{"formula": "Ag2CuFeO4", "sg": "P2/m", "case": "at 600 K", "xc": "r2SCAN+U", "lattice thermal conductivity within one 100 nm grain (a) [W/(m K)]": 6.1, "lattice thermal conductivity within one 100 nm grain (b) [W/(m K)]": 6.2, "lattice thermal conductivity within one 100 nm grain (c) [W/(m K)]": 7.3}
{"formula": "P2Se", "sg": "P21/m, no. 11", "case": "300 K", "xc": "r2SCAN+rVV10", "lattice thermal conductivity within one 100 nm grain (a) [W/(m K)]": 3.0, "lattice thermal conductivity within one 100 nm grain (b) [W/(m K)]": 14, "lattice thermal conductivity within one 100 nm grain (c) [W/(m K)]": 0.93}
{"formula": "T2-MgAl2C2", "case": "600 K", "xc": "r2SCAN meta-GGA", "lattice thermal conductivity within one 100 nm grain (a) [W/(m K)]": 8.3, "lattice thermal conductivity within one 100 nm grain (b) [W/(m K)]": 8.3, "lattice thermal conductivity within one 100 nm grain (c) [W/(m K)]": 5.9}
{"formula": "magnesium sulfate", "sg": "Cmcm, no. 63", "case": "300 K", "xc": "r2SCAN meta-GGA", "lattice thermal conductivity within one 100 nm grain (a) [W/(m K)]": 10, "lattice thermal conductivity within one 100 nm grain (b) [W/(m K)]": 5.4, "lattice thermal conductivity within one 100 nm grain (c) [W/(m K)]": 5.7}
{"formula": "Sm2O2Te", "sg": "I4/mmm, no. 139", "case": "300 K", "xc": "r2SCAN meta-GGA", "lattice thermal conductivity within one 100 nm grain (a) [W/(m K)]": 6.4, "lattice thermal conductivity within one 100 nm grain (b) [W/(m K)]": 6.4, "lattice thermal conductivity within one 100 nm grain (c) [W/(m K)]": 1.6}
{"formula": "MgGaAlTe2Se2", "sg": "P1, no. 1", "case": "600 K", "xc": "r2SCAN+rVV10", "lattice thermal conductivity within one 100 nm grain (a) [W/(m K)]": 1.6, "lattice thermal conductivity within one 100 nm grain (b) [W/(m K)]": 1.6, "lattice thermal conductivity within one 100 nm grain (c) [W/(m K)]": 2.1}
{"formula": "Rb2CuTaSe4", "sg": "Fddd", "case": "at 300 K", "xc": "r2SCAN+rVV10", "lattice thermal conductivity within one 100 nm grain (a) [W/(m K)]": 1.1, "lattice thermal conductivity within one 100 nm grain (b) [W/(m K)]": 0.43, "lattice thermal conductivity within one 100 nm grain (c) [W/(m K)]": 0.28}
{"formula": "barium chromium sulfide (BaCr2S4)", "sg": "Pmmn, no. 59", "case": "600 K", "xc": "r2SCAN meta-GGA", "lattice thermal conductivity within one 100 nm grain (a) [W/(m K)]": 3.1, "lattice thermal conductivity within one 100 nm grain (b) [W/(m K)]": 1.1, "lattice thermal conductivity within one 100 nm grain (c) [W/(m K)]": 3.2}
{"formula": "CuMg2(PO4)2", "sg": "P-1, no. 2", "case": "300 K", "xc": "r2SCAN meta-GGA", "lattice thermal conductivity within one 100 nm grain (a) [W/(m K)]": 9.5, "lattice thermal conductivity within one 100 nm grain (b) [W/(m K)]": 7.5, "lattice thermal conductivity within one 100 nm grain (c) [W/(m K)]": 6.9}
{"formula": "ThPo2Br2", "sg": "C2/m", "case": "at 300 K", "xc": "r2SCAN+rVV10", "lattice thermal conductivity within one 100 nm grain (a) [W/(m K)]": 0.97, "lattice thermal conductivity within one 100 nm grain (b) [W/(m K)]": 0.69, "lattice thermal conductivity within one 100 nm grain (c) [W/(m K)]": 0.75}
{"formula": "lanthanum zinc manganese oxide (La2ZnMnO6)", "sg": "P21/c, no. 14", "case": "300 K", "xc": "r2SCAN+U", "lattice thermal conductivity within one 100 nm grain (a) [W/(m K)]": 2.7, "lattice thermal conductivity within one 100 nm grain (b) [W/(m K)]": 2.4, "lattice thermal conductivity within one 100 nm grain (c) [W/(m K)]": 2.6}
{"formula": "zinc tin selenide (Zn2SnSe4)", "sg": "I-4, no. 82", "case": "600 K", "xc": "r2SCAN+rVV10", "lattice thermal conductivity within one 100 nm grain (a) [W/(m K)]": 2.1, "lattice thermal conductivity within one 100 nm grain (b) [W/(m K)]": 2.1, "lattice thermal conductivity within one 100 nm grain (c) [W/(m K)]": 1.8}
{"formula": "Ag3Mg2PtO6", "sg": "C2/m", "case": "at 600 K", "xc": "r2SCAN meta-GGA", "remark": "metallic, and in good metals electrons carry most of the heat; the lattice part leaves out scattering by electrons, so may be too high", "lattice thermal conductivity within one 100 nm grain (a) [W/(m K)]": 3.9, "lattice thermal conductivity within one 100 nm grain (b) [W/(m K)]": 3.6, "lattice thermal conductivity within one 100 nm grain (c) [W/(m K)]": 6.0}
{"formula": "yttrium copper gold oxide (Y2CuAuO4)", "sg": "P-6m2, no. 187", "case": "300 K", "xc": "r2SCAN meta-GGA", "lattice thermal conductivity within one 100 nm grain (a) [W/(m K)]": 6.4, "lattice thermal conductivity within one 100 nm grain (b) [W/(m K)]": 6.4, "lattice thermal conductivity within one 100 nm grain (c) [W/(m K)]": 5.5}
{"formula": "kappa-phase Zr9Mo4O3", "case": "600 K", "xc": "r2SCAN meta-GGA", "remark": "metallic, and in good metals electrons carry most of the heat; the lattice part leaves out scattering by electrons, so may be too high", "lattice thermal conductivity within one 100 nm grain (a) [W/(m K)]": 3.1, "lattice thermal conductivity within one 100 nm grain (b) [W/(m K)]": 3.1, "lattice thermal conductivity within one 100 nm grain (c) [W/(m K)]": 4.2}
{"formula": "MgSn(AsO4)2", "sg": "C2/m", "case": "at 300 K", "xc": "r2SCAN meta-GGA", "lattice thermal conductivity within one 100 nm grain (a) [W/(m K)]": 5.0, "lattice thermal conductivity within one 100 nm grain (b) [W/(m K)]": 8.0, "lattice thermal conductivity within one 100 nm grain (c) [W/(m K)]": 4.5}
{"formula": "CuCrSnS4", "sg": "Imma", "case": "at 600 K", "xc": "r2SCAN meta-GGA", "lattice thermal conductivity within one 100 nm grain (a) [W/(m K)]": 2.4, "lattice thermal conductivity within one 100 nm grain (b) [W/(m K)]": 2.3, "lattice thermal conductivity within one 100 nm grain (c) [W/(m K)]": 2.0}
{"formula": "ferric selenite", "sg": "P63/m, no. 176", "case": "600 K", "xc": "r2SCAN+U", "lattice thermal conductivity within one 100 nm grain (a) [W/(m K)]": 0.88, "lattice thermal conductivity within one 100 nm grain (b) [W/(m K)]": 0.88, "lattice thermal conductivity within one 100 nm grain (c) [W/(m K)]": 2.5}
{"formula": "Ba2Co(SeO3)2Cl2", "sg": "Pnnm, no. 58", "case": "300 K", "xc": "r2SCAN+U", "lattice thermal conductivity within one 100 nm grain (a) [W/(m K)]": 1.2, "lattice thermal conductivity within one 100 nm grain (b) [W/(m K)]": 0.77, "lattice thermal conductivity within one 100 nm grain (c) [W/(m K)]": 1.5}
{"formula": "ordered Mg0.8Cd0.2S", "sg": "P3m1, no. 156", "case": "300 K", "xc": "r2SCAN meta-GGA", "lattice thermal conductivity within one 100 nm grain (a) [W/(m K)]": 12, "lattice thermal conductivity within one 100 nm grain (b) [W/(m K)]": 12, "lattice thermal conductivity within one 100 nm grain (c) [W/(m K)]": 1.1}
{"formula": "double perovskite Sr2SmSbO6", "case": "300 K", "xc": "r2SCAN meta-GGA", "lattice thermal conductivity within one 100 nm grain (a) [W/(m K)]": 2.2, "lattice thermal conductivity within one 100 nm grain (b) [W/(m K)]": 2.2, "lattice thermal conductivity within one 100 nm grain (c) [W/(m K)]": 2.1}
{"formula": "Zn2SiO5", "sg": "Imm2, no. 44", "case": "600 K", "xc": "r2SCAN meta-GGA", "lattice thermal conductivity within one 100 nm grain (a) [W/(m K)]": 2.3, "lattice thermal conductivity within one 100 nm grain (b) [W/(m K)]": 2.1, "lattice thermal conductivity within one 100 nm grain (c) [W/(m K)]": 2.3}
{"formula": "ZnNiF4", "sg": "Cmmm", "case": "at 300 K", "xc": "r2SCAN+U", "lattice thermal conductivity within one 100 nm grain (a) [W/(m K)]": 6.6, "lattice thermal conductivity within one 100 nm grain (b) [W/(m K)]": 6.9, "lattice thermal conductivity within one 100 nm grain (c) [W/(m K)]": 11}
{"formula": "zinc chromium rhodium oxide (ZnCrRhO4)", "sg": "Imma, no. 74", "case": "300 K", "xc": "r2SCAN+U", "lattice thermal conductivity within one 100 nm grain (a) [W/(m K)]": 17, "lattice thermal conductivity within one 100 nm grain (b) [W/(m K)]": 20, "lattice thermal conductivity within one 100 nm grain (c) [W/(m K)]": 15}